Computed values

ScCuIn in P6$_{3}$/mmc, (11$\bar{2}$0) face, thickness t = 9.0 Å by LDA => N(E) within ~0.2 eV of E$_{F}$ 0.914 states/eV per atom
beta-sodium azide, (10$\bar{1}$0) face, thickness t = 10.5 Å by HSE06 => calculated E$_{g}$^dir 2.664 eV